amorphous In-Ga-Zn oxide (In:Ga:Zn = 1:1:2), O atom (bonded to 3 In; 3.31 Å from the defect) at an O vacancy with one H 2.4 Å away (charge -1; as H on metal; the missing O was bonded to 1 In, 1 Ga and 2 Zn; the metals nearest to the vacant site are Zn at 1.5 Å, Zn at 1.6 Å, In at 2.0 Å, Ga at 3.0 Å and Ga at 3.6 Å) | r²SCAN (remark: such values missed their lab check; a learned potential made the glass; it may ionize in a larger cell; metals trap two of the electrons, and in HSE06 such forms are almost never as stable as charge +1; includes a lasting rearrangement of the glass) | ¹⁷O quadrupolar coupling constant C_Q: 3.46 MHz | asymmetry parameter of the nuclear quadrupole interaction: 0.36
amorphous ternary oxide containing indium and zinc in a mole ratio of 1 to 1, O atom (of a hydroxyl; neighbours Zn at 2.04 Å (which has 4 O), Zn at 2.11 Å (5 O), Zn at 2.14 Å (4 O); H at 0.974 Å; 0.97 Å from the defect) at interstitial H (charge -1; as a hydroxyl; nearest metals Zn at 2.4 Å, Zn at 2.5 Å, Zn at 2.6 Å, Zn at 2.8 Å and In at 3.3 Å) | HSE06 on r²SCAN geometries (remark: such values missed their lab check; a learned potential made the glass; it may ionize in a larger cell; metals trap two of the electrons, and in HSE06 such forms are almost never as stable as charge +1) | ¹⁷O quadrupolar coupling constant C_Q: -6.17 MHz | asymmetry parameter of the nuclear quadrupole interaction: 0.44
amorphous ternary oxide containing gallium and zinc in a mole ratio of 1 to 1, O atom (bonded to 1 Ga and 3 Zn; 3.08 Å from the defect) at interstitial H (charge -1; as a hydroxyl; nearest metals Ga at 2.3 Å, Zn at 2.4 Å, Zn at 2.6 Å, Zn at 2.7 Å and Zn at 2.9 Å) | HSE06 on r²SCAN geometries (remark: such values missed their lab check; a learned potential made the glass; metals trap two of the electrons; the sign means little, as η is near 1) | ¹⁷O quadrupolar coupling constant C_Q: 1.73 MHz
amorphous ternary oxide containing indium and zinc in a mole ratio of 5 to 1, O atom (bonded to 3 In; 2.53 Å from the defect) at interstitial H (charge -1; as a hydroxyl; nearest metals In at 2.5 Å, In at 2.6 Å, In at 2.6 Å, In at 2.8 Å and In at 2.9 Å) | LAK on r²SCAN geometries (remark: such values missed their lab check; a learned potential made the glass; it may ionize in a larger cell; metals trap two of the electrons, and in HSE06 such forms are almost never as stable as charge +1) | ¹⁷O quadrupolar coupling constant C_Q: 4.03 MHz
amorphous In-Ga oxide (In:Ga = 2:1), O atom (bonded to 2 In and 1 Ga; 3.80 Å from the defect) at interstitial H (charge -1; as a hydroxyl; nearest metals Ga at 2.5 Å, In at 2.6 Å, In at 2.7 Å, Ga at 2.8 Å and In at 3.5 Å) | LAK on r²SCAN geometries (remark: such values missed their lab check; a learned potential made the glass; it may ionize in a larger cell; metals trap two of the electrons, and in HSE06 such forms are almost never as stable as charge +1; the sign means little, as η is near 1) | ¹⁷O quadrupolar coupling constant C_Q: -4.43 MHz
amorphous ternary oxide containing gallium and zinc in a mole ratio of 2 to 1, O atom (bonded to 2 Ga and 1 Zn at 1.84 to 1.94 Å) (the 2nd highest in coupling of 3 such), defect-free, quenched sample 5 | LAK on r²SCAN geometries (remark: such values missed their lab check; a learned potential made the glass) | ¹⁷O quadrupolar coupling constant C_Q: 4.29 MHz
amorphous In-Ga-Zn oxide (In:Ga:Zn = 2:1:3), O atom (bonded to 3 Zn; 3.56 Å from the defect) at interstitial H (charge +1; as a hydroxyl; nearest metals Zn at 2.2 Å, Zn at 2.4 Å, Zn at 2.4 Å, Zn at 2.5 Å and Zn at 3.2 Å) | HSE06 on r²SCAN geometries (remark: such values missed their lab check; a learned potential made the glass; includes a lasting rearrangement of the glass) | ¹⁷O quadrupolar coupling constant C_Q: 4.82 MHz
amorphous In-Ga-Zn oxide (In:Ga:Zn = 2:3:1), O atom (bonded to 1 In and 2 Ga; 3.55 Å from the defect) at interstitial H (charge -1; as a hydroxyl; nearest metals Ga at 2.3 Å, Ga at 2.4 Å, In at 2.7 Å, In at 2.8 Å and In at 3.0 Å) | LAK on r²SCAN geometries (remark: such values missed their lab check; a learned potential made the glass; metals trap two of the electrons, and in HSE06 such forms are almost never as stable as charge +1; includes a lasting rearrangement of the glass) | ¹⁷O quadrupolar coupling constant C_Q: 4.12 MHz
a-InGaZnO (In:Ga:Zn = 1:3:2), O atom (neighbours Ga at 1.87 Å (which has 4 O), In at 2.14 Å (4 O), In at 2.15 Å (5 O); 3.89 Å from the defect) at interstitial H (charge -1; as H on metal; nearest metals In at 1.8 Å, In at 2.3 Å, Ga at 2.4 Å, Ga at 2.7 Å and Ga at 3.1 Å) | r²SCAN (remark: such values missed their lab check; a learned potential made the glass; usually not the lowest form at this charge; includes a lasting rearrangement of the glass) | ¹⁷O quadrupolar coupling constant C_Q: 5.18 MHz | asymmetry parameter of the nuclear quadrupole interaction: 0.25
amorphous ternary oxide containing indium and zinc in a mole ratio of 1 to 5, O atom (bonded to 1 In and 3 Zn at 1.92 to 2.28 Å), defect-free, quenched sample 3 | r²SCAN with semicore states (remark: such values missed their lab check; a learned potential made the glass) | ¹⁷O quadrupolar coupling constant C_Q: -2.15 MHz
amorphous ternary oxide containing gallium and zinc in a mole ratio of 1 to 2, O atom (bonded to 2 Ga and 2 Zn; 3.40 Å from the defect) at an O vacancy holding two H (charge +2; as one H on metal and a hydroxyl; the missing O was bonded to 2 Ga and 1 Zn; nearest metals Ga at 1.9 Å, Ga at 1.9 Å, Ga at 2.9 Å, Zn at 3.0 Å and Zn at 3.3 Å) | r²SCAN (remark: such values missed their lab check; a learned potential made the glass) | ¹⁷O quadrupolar coupling constant C_Q: -2.28 MHz | asymmetry parameter of the nuclear quadrupole interaction: 0.73
a-InGaZnO (In:Ga:Zn = 1:2:1), O atom (bonded to 1 In and 2 Ga; 3.71 Å from the defect) at an O vacancy (charge +2; the missing O was bonded to 1 In and 2 Ga; nearest metals Ga at 2.1 Å, Ga at 2.3 Å, In at 3.2 Å, In at 3.4 Å and Ga at 3.5 Å) | LAK on r²SCAN geometries (remark: such values missed their lab check; a learned potential made the glass; the structure isn't a minimum in HSE06; includes a lasting rearrangement of the glass) | ¹⁷O quadrupolar coupling constant C_Q: 4.83 MHz
amorphous ternary oxide containing indium and gallium in a mole ratio of 1 to 5, O atom (bonded to 3 Ga; 2.50 Å from the defect) at interstitial H (charge -1; as H on metal; nearest metals Ga at 1.6 Å, Ga at 2.3 Å, Ga at 2.4 Å, Ga at 2.8 Å and Ga at 3.0 Å) | r²SCAN (remark: such values missed their lab check; a learned potential made the glass; usually not the lowest form at this charge) | ¹⁷O quadrupolar coupling constant C_Q: 5.61 MHz | asymmetry parameter of the nuclear quadrupole interaction: 0.41
a-InGaZnO (In:Ga:Zn = 1:4:1), O atom (bonded to 1 In, 1 Ga and 1 Zn at 1.84 to 2.08 Å), defect-free, quenched sample 6 | LAK on r²SCAN geometries (remark: such values missed their lab check; a learned potential made the glass) | ¹⁷O quadrupolar coupling constant C_Q: 4.34 MHz
amorphous ternary oxide containing indium and zinc in a mole ratio of 1 to 2, O atom (bonded to 2 In and 2 Zn; 3.09 Å from the defect) at an O vacancy holding one H (charge -1; as H on metal; the missing O was bonded to 5 Zn; nearest metals Zn at 1.8 Å, Zn at 1.9 Å, Zn at 2.1 Å, Zn at 2.2 Å and Zn at 2.3 Å) | HSE06 on r²SCAN geometries (remark: such values missed their lab check; a learned potential made the glass; it may ionize in a larger cell; metals trap two of the electrons, and in HSE06 such forms are almost never as stable as charge +1) | ¹⁷O quadrupolar coupling constant C_Q: -2.17 MHz
low-density non-crystalline InGaZnO$_4$ (mass density 4.75 g/cm³), O atom (bonded to 2 Ga and 1 Zn; 2.56 Å from the defect) at an O vacancy holding two H (charge 0; as two H on metals; the missing O was bonded to 2 In, 1 Ga and 1 Zn; nearest metals In at 2.0 Å, Ga at 2.3 Å, Zn at 2.6 Å, In at 2.6 Å and Zn at 3.5 Å) | r²SCAN (remark: such values missed their lab check; a learned potential made the glass; includes a lasting rearrangement of the glass) | ¹⁷O quadrupolar coupling constant C_Q: 5.01 MHz | asymmetry parameter of the nuclear quadrupole interaction: 0.88
amorphous ternary oxide containing gallium and zinc in a mole ratio of 5 to 1, O atom (bonded to 1 Ga and 2 Zn; to 2 Ga and 2 Zn without the defect; 3.31 Å from the defect) at interstitial H (charge -1; as a hydroxyl; nearest metals Zn at 2.5 Å, Ga at 2.5 Å, Ga at 2.6 Å, Ga at 2.6 Å and Ga at 2.8 Å) | HSE06 on r²SCAN geometries (remark: such values missed their lab check; a learned potential made the glass; metals trap two of the electrons) | ¹⁷O quadrupolar coupling constant C_Q: -3.45 MHz
amorphous ternary oxide containing indium and gallium in a mole ratio of 3 to 1, O atom (bonded to 1 In and 2 Ga; 3.04 Å from the defect) at interstitial H (charge +1; as a hydroxyl; nearest metals Ga at 2.4 Å, In at 2.6 Å, In at 2.7 Å, In at 3.4 Å and In at 3.6 Å) | LAK on r²SCAN geometries (remark: such values missed their lab check; a learned potential made the glass) | ¹⁷O quadrupolar coupling constant C_Q: 4.35 MHz
amorphous ternary oxide containing indium and gallium in a mole ratio of 1 to 2, O atom (bonded to 1 In and 2 Ga; 2.45 Å from the defect) at interstitial H (charge -1; as H on metal; nearest metals In at 1.8 Å, In at 2.0 Å, Ga at 2.7 Å, Ga at 2.9 Å and Ga at 3.0 Å) | HSE06 on r²SCAN geometries (remark: such values missed their lab check; a learned potential made the glass; usually not the lowest form at this charge; the sign means little, as η is near 1) | ¹⁷O quadrupolar coupling constant C_Q: -4.35 MHz
a-InGaZnO (In:Ga:Zn = 3:2:1), O atom (bonded to 1 In and 2 Ga; 3.27 Å from the defect) at an O vacancy holding one H (charge -1; as H on metal; the missing O was bonded to 4 In; nearest metals In at 1.9 Å, In at 2.1 Å, In at 2.4 Å, In at 2.9 Å and Ga at 3.5 Å) | HSE06 on r²SCAN geometries (remark: such values missed their lab check; a learned potential made the glass; it may ionize in a larger cell; metals trap two of the electrons, and in HSE06 such forms are almost never as stable as charge +1) | ¹⁷O quadrupolar coupling constant C_Q: 3.87 MHz
a-InGaZnO (In:Ga:Zn = 3:1:1), O atom (bonded to 3 In and 1 Zn; 3.90 Å from the defect) at an O vacancy (charge +2; the missing O was bonded to 2 In and 2 Zn; nearest metals In at 2.0 Å, In at 2.2 Å, Zn at 2.6 Å, Zn at 2.9 Å and Zn at 3.1 Å) | HSE06 on r²SCAN geometries (remark: such values missed their lab check; a learned potential made the glass; includes a lasting rearrangement of the glass) | ¹⁷O quadrupolar coupling constant C_Q: 3.44 MHz
a-InGaZnO (In:Ga:Zn = 2:1:2), O atom (bonded to 1 In and 2 Ga; 3.19 Å from the defect) at an O vacancy (charge +2; the missing O was bonded to 2 In and 1 Ga; nearest metals Ga at 2.0 Å, In at 2.4 Å, In at 2.4 Å, Zn at 3.1 Å and Ga at 3.3 Å) | HSE06 on r²SCAN geometries (remark: such values missed their lab check; a learned potential made the glass) | ¹⁷O quadrupolar coupling constant C_Q: 5.26 MHz
amorphous ternary oxide containing gallium and zinc in a mole ratio of 1 to 5, O atom (bonded to 4 Zn at 1.87 to 2.02 Å) (the lower in coupling of 2 such), defect-free, quenched sample 6 | LAK on r²SCAN geometries (remark: such values missed their lab check; a learned potential made the glass; the sign means little, as η is near 1) | ¹⁷O quadrupolar coupling constant C_Q: 2.25 MHz
a-InGaZnO (In:Ga:Zn = 1:1:4), O atom (bonded to 1 In, 1 Ga and 1 Zn; 3.34 Å from the defect) at an O vacancy with one H 3.0 Å away (charge -1; as H on metal; the missing O was bonded to 1 In and 2 Zn; the metals nearest to the vacant site are In at 1.5 Å, Zn at 1.7 Å, Zn at 2.6 Å, Ga at 3.1 Å and Zn at 3.1 Å) | r²SCAN (remark: such values missed their lab check; a learned potential made the glass; metals trap two of the electrons, and in HSE06 such forms are almost never as stable as charge +1) | ¹⁷O quadrupolar coupling constant C_Q: 4.70 MHz | asymmetry parameter of the nuclear quadrupole interaction: 0.42